Computed values

With DFT-r2SCAN, we obtain for interstitial C at the metastable form of the coincidence interface of Si-terminated NiSi2(111) with O-terminated α-quartz SiO2(0001) (one impurity atom per 0.88 nm², near-coincidence match of 7:4 surface cells, in-plane rotation 19.1°, misfit accommodated by straining SiO2 2.4% and 2.4%) (remark: not checked against measurements; an idealized interface, with no sites tried inside the SiO2; the partner has distorted; the clean interface may be only metastable) an energy of the solute at its most stable segregation site minus that at an interstitial site in bulk NiSi2 of -2.59 eV.

With DFT-PBEsol, we obtain for interstitial N at the metastable form of the coincidence interface of Si-terminated NiSi2(111) with N-terminated TiN(111) (one impurity atom per 0.88 nm², near-coincidence match of 7:12 surface cells, in-plane rotation 10.9°, misfit accommodated by straining TiN -2.8% and -2.8%) (remark: not checked against measurements; an idealized interface, with no sites tried inside the TiN; the clean interface may be only metastable) an energy of the solute at its most stable segregation site minus that at an interstitial site in bulk NiSi2 of -1.60 eV.

Calculations on interstitial F at the Σ5 (310)[001] symmetric tilt grain boundary in fluorite NiSi2 (most stable interstitial site, one solute atom per 0.92 nm²) with DFT-r2SCAN (remark: not checked against measurements) yield an E_seg relative to a bulk NiSi2 interstitial site (negative = bound) of -2.40 eV.

With DFT-r2SCAN, we obtain for N (interstitial) at the NiSi2/3C-SiC coincidence interface ((111)∥(111), both Si-terminated) (one impurity atom per 1.13 nm², near-coincidence match of 9:13 surface cells, in-plane rotation 13.9°, misfit accommodated by straining SiC 2.9% and 2.9%) (remark: not checked against measurements; an idealized interface, with no sites tried inside the SiC) an energy of the solute at its most stable segregation site minus that at an interstitial site in bulk NiSi2 of -1.96 eV.